the reaction CH3CH(CH3)NCCH2* → CH3CH(CH3)N* + CH2C* on Al/Ni-terminated NiAl(110); optB88-vdW//rev-vdW-DF2 (remark: not checked against measurements); reaction energy relative to isolated adsorbed species, without coadsorbate interactions -0.22 eV
dissociation of adsorbed CH<sub>2</sub>C(CH)CH<sub>2</sub> into adsorbed CH<sub>2</sub>C(C)CH<sub>2</sub> and H on Mo(111); optB88-vdW//rev-vdW-DF2 (remark: not checked against measurements); reaction energy relative to isolated adsorbed species, without coadsorbate interactions -0.43 eV
a-HfO<sub>2</sub> with a surface OH coverage of 6.7 per nm², reaction [C4H10O3P]H* + HfCl4 → [C4H10O3P]HfCl3* + HCl at a full inhibitor layer of butylphosphonic acid (bound by BuPO3H2 + OH* → PC4H10O3* + H2O; 3.3 per nm²), 1.19 nm² periodic slab model; ωB97M-V//r²SCAN+rVV10 (remark: not checked against measurements; one patch of a glass that a learned potential made; the separated products may be too high); overall energy change of reaction from isolated reactants to isolated products -0.96 eV
loss of one H atom from adsorbed CH<sub>3</sub>CH<sub>2</sub>CH<sub>2</sub>CH<sub>2</sub> to the N/Ti-terminated TiN(100) surface, leaving CH<sub>3</sub>CH<sub>2</sub>CH<sub>2</sub>CH* and H*; r²SCAN+rVV10//rev-vdW-DF2 (remark: not checked against measurements); reaction energy relative to isolated adsorbed species, without coadsorbate interactions 1.41 eV
hexagonal-phase La<sub>2</sub>O<sub>3</sub>(0001) hydroxylated to 10.0 OH groups/nm², reaction O-H* + SiMe3(NMe2) → O-SiMe3* + HNMe2 (SiMe3(NMe2) = (dimethylamino)trimethylsilane), 1.20 nm² periodic slab model; optB88-vdW//r²SCAN+rVV10 (remark: not checked against measurements; the slab has a lower form; the surface has many forms, and lower ones may exist); reaction energy with the products still adsorbed, referenced to the separated reactants -1.87 eV; overall energy change of reaction from isolated reactants to isolated products -1.14 eV; desorption energy E<sub>des</sub> of the gas-phase product 0.73 eV
dissociation of adsorbed CH<sub>3</sub>C(O)CHC(CH<sub>2</sub>)O into adsorbed CH<sub>2</sub>C(O)CHC(CH<sub>2</sub>)O and H on Rh(211); optB88-vdW//rev-vdW-DF2 (remark: not checked against measurements); reaction energy relative to isolated adsorbed species, without coadsorbate interactions -0.19 eV
reaction Ta(N(CH3)2)3N* → Ta(N(CH3)2)3* + N* on N-terminated ε-TaN(10-11); rev-vdW-DF2 (remark: this method puts whole depositions too far uphill); reaction energy relative to isolated adsorbed species, without coadsorbate interactions 0.71 eV
Al(C<sub>2</sub>H<sub>5</sub>)<sub>3</sub>Cl_ads → Al(C<sub>2</sub>H<sub>5</sub>)<sub>3</sub>_ads + Cl_ads on aluminum-terminated Al<sub>3</sub>Ta(110); rev-vdW-DF2 (remark: this method puts whole depositions too far uphill); reaction energy relative to isolated adsorbed species, without coadsorbate interactions -0.29 eV